First-principles data

wurtzite aluminium nitride in P6$_{3}$mc, $\mathrm{Vac_{N}}$, charge +2, spin 1/2, about C3v symmetry, nucleus: Al with 4 N at 1.88 to 1.89 Å, 3.14 Å from the atom with the most spin; DFT-HSE06 (remark: the isotropic part lacks core polarization); principal ²⁷Al hyperfine value (smallest in size): 8.82 MHz; principal ²⁷Al hyperfine value (middle in size): 8.82 MHz; principal ²⁷Al hyperfine value (largest in size): 9.97 MHz
corundum (aluminum(III) oxide), $\mathrm{Ga_{Al}}$, charge +1, spin 1/2, about C1 symmetry, nucleus: Al with 6 O at 1.84 to 1.96 Å, 1.93 Å from the atom with the most spin; DFT-HSE06 (remark: the isotropic part lacks core polarization); principal ²⁷Al hyperfine value (smallest in size): -11.4 MHz; principal ²⁷Al hyperfine value (middle in size): -13.9 MHz; principal ²⁷Al hyperfine value (largest in size): -14.0 MHz